Crystal; System; Theory; Remark; ΔE for filling V_O with ½N2 (q = 0 → -1, EF = E_CBM, negative if favorable) [eV]; ΔE for filling V_O with ½N2 (q = +2 → -1, EF = E_CBM, negative if favorable) [eV]
N on O's site in amorphous InGaZnO4; at an O site originally bonded to Ga at 1.81 Å, Zn at 2.00 Å, In at 2.10 Å; HISS; "a learned potential made the glass; not checked against measurements, and a related check on crystals missed; one site in one model"; 0.17; -0.34